Computed values

Within HSE06 + transition-state theory with a kT/h prefactor, Si dangling bond back-bonded to two Si and one O near the SiO₂/Si(001) interface (1.2 Å into the Si from interface 1, total charge 0, reaction: Si-H + HCl → Si-Cl + H2) (remark: one path at one site in one model; not checked against measurements) is found to have a common logarithm of the zero-point-corrected back-reaction rate in s⁻¹ at 125 °C of -16.4 and a common logarithm of the zero-point-corrected back-reaction rate in s⁻¹ at 400 °C of -4.2.